Calculated properties

[mBEEF] N2 Ti4 Zn1 (#63), neutral C interstitial, periodic cell with 42 atoms: electronic density of states near the Fermi level (within about 0.4 eV) = 0.425 states/eV per atom
[r²SCAN+rVV10] Br2 F1 Y1, neutral Br vacancy defect in a sheet, periodic cell with 36 atoms (remark: doubtful): IP = 3.85 eV
[r2SCAN meta-GGA] ordered TiTaGe1.5Si2.5 (#5): unit-cell parameter a = 8.690 angstrom, b-axis length = 8.434 angstrom, lattice parameter c = 4.855 angstrom
[r2SCAN meta-GGA] Mg1 Pb3 S5 Sn1 (#160), (11-20) facet, film thickness 6.1 Å: surface energy = 0.49 J m-2
[r2SCAN meta-GGA] Cu3 Sr3 Zn8 (#71), substitutional Al impurity at the Zn site (4-fold site), x_Al = 6.25%: unit-cell parameter a = 4.319 angstrom, b-axis length = 10.51 angstrom, lattice parameter c = 12.36 angstrom, average of the 4 shortest interatomic distances from the doping site = 2.588 angstrom, change in average atomic volume = 0.629 %
[PET-OMat-S (machine-learned potential)] Mn2Fe4Co (R3m), (11-20) surface, 6.1 Å film: surface energy = 2.56 J m-2
[vdW-DF-C09] Cr1 V7 (#139) (remark: doubtful: it includes the strain energy of another functional's geometry): formation enthalpy = -0.01 eV atom⁻¹
[r2SCAN meta-GGA] Cd2 Hg1 Mg3 S6 (#8), substitutional Ga impurity at the Cd site (site 2 of 2), substituted fraction x = 1/6: unit-cell parameter a = 13.48 angstrom, b-axis length = 4.101 angstrom, lattice parameter c = 11.52 angstrom, average of the 4 shortest interatomic distances from the doping site = 2.323 angstrom, change in average atomic volume = -0.202 %
[r2SCAN meta-GGA] Ag1 Sc1 Sn1 (#187), (11-20) facet, film thickness 11.7 Å: absorptance of the freestanding film at 589 nm = 19.92 %, absorptance of the freestanding film at 193 nm = 13.20 %
[HSE06 hybrid DFT] Al1 Pd2 (#62), substitutional Pt impurity at the Pd site (site 2 of 2), substituted fraction x = 1/16: electronic density of states near the Fermi level (within about 0.4 eV) = 0.286 states/eV per atom
[HSE06 hybrid DFT] TiAlN2 (I-42d), Zn substituting for Al, 1 in 8 (remark: doubtful: the cells may differ in a second way, such as a distortion that only some of them made, so their differences needn't come from the stated change): electronic density of states near the Fermi level (within about 0.4 eV) = 0.238 states/eV per atom
[SevenNet-l3i5 (machine-learned potential)] Ti3B2 (P4/mbm), neutral Ti vacancy (12-fold site), 30-atom cell, B-rich: formation energy = 0.84 eV
[HSE06 hybrid DFT] Co3 Mn1 (#166), (0001) facet, film thickness 9.9 Å (remark: doubtful): electron work function = 4.80 eV
[BEEF-vdW] Ti2CoAl (I4/mmm), neutral Ti-on-Co antisite, 32-atom cell, from the pure elements (remark: doubtful: it includes the strain energy of another functional's geometry): formation energy = 1.41 eV
[DFT (PBEsol)] Ag3 Bi1 O4 (#218): volume = 14.1 Å^3/atom
[HSE06 hybrid DFT] L12 Fe3Ga (Pm-3m): electronic density of states near the Fermi level (within about 0.4 eV) = 0.444 states/eV per atom, spin polarization near EF = -43.75 %, maximum local spin moment = 3.041 μB [experiment: Fe3Ga (Fm-3m): ordered moment = 2.18 μB (for Fe, 298 K, site D)]
[HSE06 hybrid DFT] ordered MoSe0.5Te1.5 (#1), substitutional Cl impurity at the Se site (site 1 of 2), substituted fraction x = 1/4: theoretical E_LUMO − E_HOMO = 0.000 eV, net spin magnetic moment per cell = 1 μB, maximum local spin moment = 0.558 μB
[r2SCAN meta-GGA] chalcopyrite copper indium telluride, substitutional Fe impurity at the In site, substituted fraction x = 1/8: substitution energy = 1.32 eV
[EAM (force field)] Al1 Mg2 Pd1 (#194): elastic stiffness constant C44 = 18.88 GPa, isotropic Poisson ratio (VRH) = 0.367, longitudinal sound speed in the polycrystalline material = 4.760 km s⁻¹, polycrystalline transverse sound velocity = 2.183 km s⁻¹, elastic-constant Debye temperature TD = 269.6 K
[HSE06 hybrid DFT] RbNaSe (P4/nmm), (100) surface, 4.8 Å film: theoretical energy band gap = 2.16 eV
[DFT-LDA] Ta2Mo2Se5Te3 (P1), neutral Mo vacancy (site 1 of 2), 24-atom cell, from the pure elements (remark: doubtful: it includes the strain energy of another functional's geometry): formation energy = 3.55 eV
[DFT (PBEsol)] Mn3Al3SiGe2 (Fmm2): compression modulus = 170 GPa
[DFT (PBEsol)] Cu1 Rb2 Se4 Ta1 (#2) (remark: doubtful: it relaxed to a cell whose proportions differ from the given one's by over 8%): theoretical largest energy gap near the Fermi level = 1.953 eV, theoretical E_LUMO − E_HOMO = 1.953 eV
[DFT-LDA] Bi3 In1 S6 (#11), (0 1 0) facet, film thickness 6.0 Å: E_vac − E_CBM = 4.48 eV
[rev-vdW-DF2] Ga4 Ir2 Sc3, slab model of the (001) surface, approximately 14 Å thick, indexed in the ordered unit cell, with Al on the outermost Ga sites: theoretical energy band gap = 0.00 eV
[SevenNet-l3i5 (machine-learned potential)] C1 Si15 (#35), neutral Si vacancy defect (site 5 of 7), in the silicon-rich limit, using a cell of 32 atoms (remark: doubtful: a label or description may not fit the structure that was computed): formation energy = 1.85 eV
[HISS+SOC] CsGaCl3 (P-1), (010) surface, 13.3 Å film: theoretical direct gap Eg,dir = 5.574 eV
[HSE06 hybrid DFT] Cr2 O6 Sn1 Zn1 (#146), neutral O vacancy defect (site 1 of 2), 40-site supercell, all Δμ = 0 relative to the elemental phases: formation energy = 4.18 eV
[HSE06 hybrid DFT] Rh8 Sn1 (#139), (1 0 0) facet, film thickness 8.1 Å: theoretical energy band gap = 0.00 eV
[PET-MAD-S 1.6 (machine-learned potential)] La1 Pd1 Sn1 (#62): formation enthalpy = -0.99 eV atom⁻¹
[r2SCAN meta-GGA] Y6ZnSe5 (C2/m), (010) surface, 6.1 Å film: surface energy = 0.96 J m-2
[DFT (PBEsol)] Ac1 Bi2 K1 Li2 (#164): theoretical direct gap Eg,dir = 0.922 eV